* Cu5Si in P-62m, (10-10) surface, ending in CuSi over 2 Cu: DFT (r2SCAN) WF 4.58 eV
* alpha-gallium mononitride, magnesium dopant on a gallium site neighboring an arsenic dopant on a nitrogen site: DFT (r2SCAN) (remark: As_N–Mg_Ga can rearrange into a lower defect) E_bind (As_N⁺¹ + Mg_Ga⁻¹ → (As_N–Mg_Ga)⁰, positive if bound) 0.61 eV, E_bind (As_N⁰ + Mg_Ga⁻¹ → (As_N–Mg_Ga)⁻¹, positive if bound) -0.19 eV
* K2SrP4O12 in I-4, barium dopant on a potassium site, under the most favorable growth conditions for the defect: r2SCAN with HSE06 band edges defect formation energy at mid-gap 0.31 eV
* Cs4MnAs2S8 in P-1, (010) face, top layer Cs, then 2 S, from the bulk band edges: hybrid DFT (HSE06) electron affinity (EA) 1.74 eV